| formula | space group | case | method | result |
|---|---|---|---|---|
| TiGaInF₆ | C2, no. 5 | - | r²SCAN+U | average QTAIM atomic volume of In 37.5 Å³; average QTAIM atomic volume of Ga 27.5 Å³; average QTAIM atomic volume of Ti 6.5 Å³; average QTAIM atomic volume of F 15.7 Å³ |
| Ca2TiO4 | Fddd | - | r2SCAN | hole effective mass along the a axis 2.8 m_0; c-axis hole mass mh,c 3.2 m_0; effective mass of holes in the b direction 4.1 m_0 |
| FeCa₂Ge₂ | C2/m, no. 12 | - | r2SCAN | iron 3d occupation number per atom 6.7; occupied Fe 3d band center relative to the Fermi level -2.74 eV; germanium 4s occupation number per atom 1.6; occupied Ge 4s band center relative to the Fermi level -8.39 eV; germanium 4p occupation number per atom 3.7; occupied Ge 4p band center relative to the Fermi level -2.18 eV |
| Cu4Au5Al | P4/mmm | - | r2SCAN | interband part of Im ε(ω) at a photon energy of 3 eV 7.4; interband part of Im ε(ω) at a photon energy of 5 eV 4.8 |
| CrInK₂F₆ | Pmmn, no. 59 | - | r²SCAN+U | Cr magnetic moment 2.38 μB |
| AlFe₈Nb₂Ta | P3m1, no. 156 | - | r2SCAN | Ta magnetic moment -0.38 μB; Al magnetic moment -0.11 μB |
| YSiBr | P-3m1, no. 164 | - | r²SCAN+rVV10 | atomic volume 24.5 Å3/atom |
| Sn₃Pt₄TiLa₂ | P-4m2, no. 115 | 119Sn nuclear gamma resonance (NGR) spectrum | r2SCAN | mean IS (vs. CaSnO₃ or SnO₂) 1.50 mm/s |
| Nb₂CrTe₄ | C2/m, no. 12 | - | r2SCAN | resistivity–mean free path product along the worst axis 142 ×10⁻¹⁶ Ω m² |
| Rb3NaCr2Cl9 | P-3m1 | - | r²SCAN+U+rVV10 shifted to the HSE06 gap | refractive index n (λ → ∞) 2.60; ε∞ 6.74; refractive index at 589 nm 1.50; optical birefringence (λ → ∞) 1.493; birefringence at 589 nm 0.969; optical absorption edge at 1 μm⁻¹ (direct transitions only) 0.52 eV |
| ZnSrSb₂ | I4/mmm, no. 139 | 121Sb nuclear gamma resonance (NGR) spectrum | r²SCAN+rVV10 | average Mössbauer isomer shift (IS) referenced to InSb -0.25 mm/s |
| V5Cr4Pd | P4/mmm | - | r2SCAN | elastic stiffness constant C11 247 GPa; elastic stiffness constant C12 69.6 GPa; elastic stiffness constant C13 87.2 GPa; elastic stiffness constant C33 246 GPa; elastic stiffness constant C44 41.8 GPa; elastic stiffness constant C66 35.0 GPa |